- indium(III) phosphate (space group Cmmm): SevenNet-l3i5 (machine-learned potential) G_Hill 95.92 GPa, VRH-averaged elastic modulus E 246.8 GPa, Poisson's ratio (Voigt–Reuss–Hill average) 0.286, longitudinal sound speed in the polycrystalline material 7.532 km/s, transverse wave speed cT in a polycrystalline solid 4.121 km/s, Debye temperature ΘD from the average sound velocity 629.2 K
- CoInO4 (space group P21/c), on the lattice of IrInO4: r2SCAN meta-GGA min. optical phonon freq. at Γ (imag. as negative) -28.91 cm⁻¹
- Ra3CaO4 (space group Cmmm): DFT (PBEsol) formation energy from the elements -2.41 eV atom⁻¹
- RbLaSe2 (space group P-3m1): DFT (PBEsol) static εr 12.9
- Au2Al2Se3S (space group P1): WC (remark: doubtful: it includes the strain energy of another functional's geometry) mixing energy relative to AuAlS2 and AuAlSe2 in the C2/c structure 7.172 meV per atom
- Yb4Sb2O (space group I4/mmm): MACE-MPA-0 (machine-learned potential) volume 24.9 Å3/atom
- Pt3Se8 (space group R-3): HISS volume 20.6 Å3/atom
- Ti6C (space group P-31m), on the lattice of Ti6N: HSE06 hybrid DFT (remark: without LO-TO splitting) highest Γ-point phonon frequency 631 cm⁻¹
- Si3C (space group P-3m1): DFT-LDA (remark: without LO-TO splitting) highest Γ-point phonon frequency 740 cm⁻¹
- barium triselenide (space group P-421m), pressure: 0.5 GPa: r2SCAN meta-GGA (remark: without LO-TO splitting) highest Γ-point phonon frequency 255 cm⁻¹
- Nb5Pt (space group C2/m): MS-PBEl near-Fermi-level density of states (DOS, window half-width ≈ 0.2 eV) 0.777 states/eV per atom
- cubic cadmium telluride, uniaxial [111] strain of +0.5%: DFT (PBEsol) E_strain 0.131 meV per atom, uniaxial tensile stress (negative in compression) 0.259 GPa
- Sc2PdZn (space group P4/mmm): HSEsol calculated bandgap 0.00 eV
- Mg3CdO4 (space group Cmmm), at 10 GPa: r²SCAN+rVV10 volume 9.7 Å3/atom
- CaTaN2 (space group R-3m): AM05 near-Fermi-level density of states (DOS, window half-width ≈ 0.2 eV) 0.318 states/eV per atom, average Fermi velocity 6.013 10⁵ m/s
- Ba2MgS2I2 (space group I4/mmm): r2SCAN meta-GGA calculated minimum direct band gap 3.156 eV